First-principles data

interstitial H near the interface of HfSiO4 on Si(001) (4.1 Å into the amorphous HfSiO4 from interface 2, the lower (001) face of Si against HfSiO4, bonded to 1 O at charge +1, bonded to 1 Hf + 1 Si at charge -1) was studied in HSE06 hybrid DFT (remark: one site in one model; one charge is only metastable; includes a wider rearrangement of the stack; this method missed its lab check; includes rebonding), where its offset ΔQ of the potential energy minima in the configuration coordinate diagram, +1/-1 equals 36.4 amu^½ Å.
Within r2SCAN + T-matrix and Boltzmann transport, Cu on Sn's site in rutile SnO2 [P42/mnm] (charge -1, 2 unpaired electrons, no free-carrier scattering, 1e20 defects/cm³) (remark: this method missed its lab check on dopants that give free carriers; the defect's scattering is probably a little low; leaves out scattering by the defect's spin or reorientation) is found to have an average inverse relaxation time for phonon-defect scattering at 1.5 THz of 0.55 ns⁻¹, an average inverse relaxation time for phonon-defect scattering at 2 THz of 1.8 ns⁻¹, an average inverse relaxation time for phonon-defect scattering at 3 THz of 18 ns⁻¹, an average inverse relaxation time for phonon-defect scattering at 4 THz of 48 ns⁻¹, an average inverse relaxation time for phonon-defect scattering at 6 THz of 44 ns⁻¹ and an average inverse relaxation time for phonon-defect scattering at 8 THz of 39 ns⁻¹.
an α-In2Se3-type Al2Se3 monolayer (in a form with sixfold metals and the middle anion off-centre, on the polar form's lattice) was studied in r2SCAN+rVV10 (remark: not checked against measurements), where its energy relative to the polar form equals 144.93 meV per 5-atom cell.
An O vacancy (charge +1; the missing O was bonded to 1 Ga and 3 Zn; nearest metals Ga at 1.7 Å, Zn at 2.0 Å, Zn at 2.6 Å, Zn at 2.8 Å and Ga at 3.2 Å) in amorphous Ga-Zn oxide (Ga:Zn = 1:5) was studied in HSE06 hybrid DFT (remark: not checked against measurements; a learned potential made the glass), where its E(q) − [E(q+1) + E(q−1)]/2 (positive means charge state q is never stable) equals 0.70 eV.
Within r2SCAN+rVV10, the band of the Hf-O stretch of OH bonded to Hf (mixed with the motion of the slab's own bonds; Hf-O stretch of O bonded to Hf and Si; 2 modes per cell) at the reacting site after the step O-HfI3* + H2O → O-HfI2(OH)* + HI (earlier: HfI4 binds at O-H and loses I as HI) on α-cristobalite SiO2(101) with a single-silanol density of 4.9 nm⁻² (cell area 1.6 nm²) (remark: the product may have lower forms) is found to have a mean bond distance of the stretching bonds of 1.973 Å and a bond-projected interatomic force constant in Cartesian coordinates of 18.0 eV/Å².
Within RPBE on rescaled r2SCAN geometries, the Cu_Al–F_Al pair (with F off-center) in Al [Fm-3m] (3.28 Å pair in a 108-site cell, parent sites 3.99 Å apart, 2 host atoms common to both first shells, F–Al coordination number 3) (remark: the same calculation in r2SCAN missed its lab check on indium's pairs in Cu and Ag; may include binding to the vacancy beside F; may not be converged with the k-mesh) is found to have an E_b (positive if bound) of 0.019 eV.
F⁻ attack on a MoO2(OH)-OMoO2OH cluster representing MoO3 with Mo–O bond rupture in aqueous medium (6 added explicit waters, c(etchant) = 1 mol/L, via initial addition of the new group to the metal) was studied in ωB97M-V/SMD//B3LYP-D4 (remark: this method missed its lab check; rough, as its top isn't a saddle; the metal has fewer neighbors than in many solids, so may react far more easily than its film; the metal may hold too few waters; ωB97M-V's barriers on metals are below measured ones; forms with a further bridge, which can be much lower, were left out), where its gas-phase electronic component of the free-energy barrier at 25 °C equals 78.9 kJ mol⁻¹, its ΔΔG‡_solv (continuum model, 25 °C) equals -22.5 kJ mol⁻¹, its zero-point correction to the Gibbs free energy barrier at 25 °C equals -11.3 kJ mol⁻¹, its thermal enthalpy component of the free energy barrier at 25 °C equals -1.0 kJ mol⁻¹ and its −TΔS‡ at 25 °C equals -1.1 kJ mol⁻¹.
the reaction IrCp(CO)2* → IrCp(CO)* + CO* on Ir(211) precovered with 7.7 CO per nm² (surface cell area 1.82 nm²) was studied in r2SCAN+rVV10//rev-vdW-DF2 (remark: the same calculation in rev-vdW-DF2 missed its lab check on clean surfaces' barriers), where its transition-state energy referenced to the vapour-phase reactant equals -3.55 eV and its change in apparent activation energy relative to the clean surface, both measured from the gas phase equals 1.90 eV.
Within r2SCAN meta-GGA, an O atom (bonded to 4 Zn; 3.78 Å from the defect) at an O vacancy (charge +2; the missing O was bonded to 3 In and 1 Zn; nearest metals In at 2.3 Å, In at 2.4 Å, In at 2.7 Å, Zn at 2.8 Å and Zn at 3.2 Å) in amorphous oxide of In and Zn in the atomic ratio 1:5 (remark: such values missed their lab check; a learned potential made the glass) is found to have a ¹⁷O quadrupolar coupling constant C_Q of 1.34 MHz and an electric-field-gradient (EFG) asymmetry η of 0.58.
A vanadium dopant on a tantalum site in TaC [Fm-3m] (chemical-potential range limited by precipitation of the pure elements or by vacancies forming spontaneously, without other compounds as competing phases) was studied in optB86b-vdW on r2SCAN geometries (remark: not checked against measurements), where its V impurity formation energy in the Ta-rich limit, referenced to bulk V equals -0.29 eV and its V impurity formation energy in the C-rich limit, referenced to bulk V equals -0.89 eV.
Within r2SCAN meta-GGA, nitrogen at the Σ17 (530)[001] symmetric tilt boundary of bcc W (preferred interstitial site, areal solute density 1/0.88 nm⁻²) (remark: this method missed its lab check) is found to have an E_seg vs. interstitial solute in bulk W (E_seg < 0: segregation favored) of -2.59 eV.
An O atom (bonded to 2 In and 1 Ga; 3.75 Å from the defect) at interstitial H (charge -1; as H on metal; nearest metals Ga at 1.6 Å, Ga at 2.9 Å, In at 2.9 Å, In at 3.0 Å and Ga at 3.2 Å) in amorphous In-Ga oxide (In:Ga = 3:1) was studied in r2SCAN meta-GGA (remark: not checked against measurements; a learned potential made the glass; usually not the lowest form at this charge; without the cell's charged background, about 0.2 eV higher per unit of positive charge; with the core hole its sign may differ), where its ΔE_B(O 1s, initial state) with respect to the pristine-film O average equals -0.09 eV and its initial-state O 1s core-level binding energy shift relative to the same atom in the defect-free structure equals 0.00 eV.
manganese diffusion along the Σ5 (210)[001] symmetric tilt grain boundary in fcc rhodium was studied in DFT (PBEsol) (remark: the same calculation in r2SCAN missed its lab check), where its [001] diffusion activation energy, migration plus any defect formation equals 1.88 eV, its [1-20] diffusion activation energy, migration plus any defect formation equals 2.25 eV, its activation energy in the easiest direction minus the bulk value equals -2.03 eV and its Q_gb,min − Q_bulk + E_seg equals -2.18 eV.
N on Si's site near the interface of pseudomorphic Si0.75Ge0.25 on Si(001) (7.9 Å into Si0.75Ge0.25 from interface 1, local environment 1 Ge + 3 Si) was studied in TASK (remark: one site in one model; shallow levels aren't counted), where its thermodynamically stable charge state for E_F at the Si0.75Ge0.25 valence band maximum equals 0.00 e and its lowest-energy charge state with the Fermi level at the Si0.75Ge0.25 CBM equals -1 e.
O interstitial in amorphous Ga-Zn-O (Ga:Zn = 1:2) (at a site where it rests at charge 0 as a peroxide ion, with O bonded to Zn at 1.96 Å, Ga at 1.98 Å, and O bonded to Ga at 1.89 Å, Zn at 2.08 Å, Fermi level at the conduction band minimum, against ½O2) was studied in r2SCAN meta-GGA (remark: a learned potential made the glass; not checked against measurements, and a related check on crystals missed; one site in one model), where its energy required to form the defect in charge state -2 equals -1.85 eV.
Within RPBE//r2SCAN+rVV10, the etch step (*N)2(*NH)Si(SH) + HF(g) + H2O(g) → (*N)2SiF(SH) + *NH2 + H2O(g) (HF breaking the Si-N back bond (to *NH), with H2O as the proton's relay) on β-Si3N4(0001) with a mixed termination of 6.0 NH2 nm⁻² and 6.0 NH nm⁻² (1.50 nm² surface cell) (remark: not checked against measurements; the path runs on past a lower adduct) is found to have an energy of the separated products relative to the separated reactants of 1.78 eV, a reaction energy ΔE_r (free reactants to adsorbed products, desorption excluded) of 1.63 eV and a desorption energy of the gas-phase product of 0.15 eV.
Within r2SCAN with half a core hole, an O atom (neighbours Ga at 1.84 Å (which has 4 O), Zn at 1.92 Å (4 O), Zn at 2.01 Å (4 O)) in amorphous oxide of Ga and Zn in the atomic ratio 1:1 (sample 6, generated by quenching, no defect introduced, smeared by 1 eV, energy axis anchored to the peak position measured for ZnO) (remark: not checked against measurements; a learned potential made the glass) is found to have an O K-edge XANES peak height (absolute cross section, peak 1 of 2) of 0.80 Mb and an O K-edge XAS peak cross-section (peak 2 of 2) of 1.34 Mb.
Within r2SCAN meta-GGA, a carbon dopant on an oxygen site paired with a lanthanum dopant on a hafnium site in o-HfO2 [Pca2_1] (defect charge -1, O site with CN = 4, C1 point symmetry) is found to have a C-O bond distance at the defect site of 1.580 Å and a net spin magnetic moment of 0 Bohr magnetons.
a near-interface H_i at the GaAs(001)/pseudomorphic In0.5Ga0.5P interface (5.3 Å from interface 1 on the In0.5Ga0.5P side, binds 1 P when charged +1 and 1 Ga when charged -1) was studied in HISS (remark: one site in one model; a metastable level in HSE06; its depth differs with its charge; the same calculation in HSE06 missed its lab check), where its E(+1/0) − E_V, with E_V of GaAs equals 1.48 eV and its E(0/-1) − E_V, with E_V of GaAs equals 0.69 eV.
a ferroelectric Pca2_1 Hf0.5Zr0.5O2(001) film sandwiched between W(110) electrodes under short-circuit conditions (8 cation planes thick, ordered alloy, bcc W strained to fit the film, abrupt single-domain model, polarization counted from cubic fluorite, with 1/2 O removed and 1/2 N added for each outermost cation at its top interface, at the top electrode) was studied in PBEsol with a finer k-mesh on r2SCAN+rVV10 geometries (remark: the same calculation in r2SCAN+rVV10 missed its lab check; includes any change in the interface's bonding), where its ferroelectric modulation of the electron barrier height (polarisation away from minus towards the electrode) equals 0.29 eV.
Within ωB97M-V/SMD//B3LYP-D4, the aqueous Si-N bond scission in Si(OSiH3)(NH2)2-NHSiH3, a silicon oxynitride cluster, by 2 HF (reactants plus 3 explicit H2O, preformed etchant complex conc. 1 M, associative mechanism) (remark: this method missed its lab check; probably overstates the barrier, as another protonated group would leave first; another path, with a much lower barrier, may be taken instead; ωB97M-V's Si-N barriers are far below those from measured etch rates) is found to have an overall free-energy barrier ΔG‡ (25 °C, largest climb from the reactants or any earlier minimum) of 25.1 kJ mol⁻¹ and a log₁₀(k_TST/s⁻¹) per bond (25 °C, [preassociated etchant] = 1 M) of 8.4.
The band of the C-H stretch of CH2 bonded to three Mo (the lower in wavenumber of 2 such; one mode per cell) at the reacting site after the step Me* → CH2* + H* (earlier: Me is adsorbed alone) on bare molybdenum (110) substrate (cell area 1.1 nm²) was studied in DFT (PBEsol) (remark: the product may have lower forms), where its mean bond distance of the stretching bonds equals 1.171 Å.
a single Zn adatom at a close-packed step of Au(100) was studied in DFT (PBEsol) (remark: the same calculation in r2SCAN+rVV10 missed its lab check on barriers), where its terrace migration energy for hopping, upper terrace equals 0.713 eV, its E_a for hopping along the step foot equals 0.548 eV, its descent saddle-point energy for the hop mechanism, relative to the upper-edge adsorption site equals 0.781 eV, its Ehrlich-Schwoebel (ES) barrier, hopping mechanism, as descent saddle minus terrace saddle equals 0.103 eV, its E_ex for descent of the step (from the upper edge) equals 0.541 eV and its ESB for descent by exchange (descent transition state relative to terrace transition state) equals -0.136 eV.
Within HSE06 hybrid DFT, near-interfacial oxygen vacancy in the Al2SiO5/GaN(0001) system (1.1 Å from interface 2 into the amorphous Al2SiO5, N-polar (000-1) GaN/Al2SiO5 interface, site with 2 Al + 1 Si neighbours) (remark: one site in one model; a lower structure may be missing; this method missed its lab check) is found to have an E(+2/0) − E_V, with E_V of GaN of 2.45 eV, a distance below the GaN CBM of the Fermi level at which charge states +2 and 0 have equal formation energy of 0.76 eV, a thermodynamic transition level ε(+2/0) relative to the valence band maximum of amorphous Al2SiO5 of 3.38 eV and an E_c − E(+2/0), amorphous Al2SiO5 of 2.33 eV.